With HSE06, we obtain for L12 Ni3Co (Pm-3m) (+2.4% biaxial strain in the (001) plane, other dimensions held) (remark: doubtful: the cells may be in different spin or electronic states, so their differences needn't come from the stated change) a total magnetic moment per atom of 1.21 μB/atom. In experiments on unstrained Co0.25Ni0.75 (alloy, Fm-3m), the saturation moment per atom is 0.89 μB. With PBEsol, we obtain for tetragonal Mn3AuN (manganese gold nitride) (No. 115) a total magnetic moment per atom of 0.00 μB/atom.